DFT results

SevenNet-0 (machine-learned potential) predicts that TaWIr6 (space group P-6m2) (+2% biaxial strain in the (0001) plane) has an E_strain of 14.44 meV/atom and a mean in-plane stress σ∥ (positive = tensile) of 7.445 GPa.